DFT results

Crystal & Case & Theory & Remark & ¹¹⁵In nuclear quadrupole coupling constant (C_Q) [MHz] \\
\hline
amorphous indium-zinc oxide (1:2 In:Zn) & In atom (bonded to 5 O; to 6 O without the defect; 3.80 Å from the defect) at interstitial H (charge -1; as H on metal; nearest metals Zn at 1.7 Å, Zn at 1.8 Å, In at 2.9 Å, Zn at 3.0 Å and Zn at 3.2 Å) & LAK on r2SCAN geometries & such values missed their lab check, which had only other elements; a learned potential made the glass; usually not the lowest form at this charge & 138 \\
amorphous indium gallium zinc oxide with an atomic ratio of In:Ga:Zn = 2:1:3 & In atom (bonded to 5 O; 3.59 Å from the defect) at interstitial H (charge -1; as a hydroxyl; nearest metals Zn at 2.4 Å, Zn at 2.5 Å, Ga at 2.5 Å, In at 2.8 Å and Ga at 3.0 Å) & HSE06 on r2SCAN geometries & such values missed their lab check, which had only other elements; a learned potential made the glass; metals trap two of the electrons, and in HSE06 such forms are almost never as stable as charge +1; includes a lasting rearrangement of the glass & 273 \\